Simulation summary

| compound | method | q_Bader(ads) [e] | ΔΦ upon adsorption (1 adsorbate per 1.0 nm²) [eV] | upper end of the adsorbate's harmonic vibrational spectrum [1/cm] |
|---|---|---|---|---|
| CH2CC adsorbed on Al-terminated NiAl(100) | rev-vdW-DF2 | -2.63 | 0.04 | 3063 |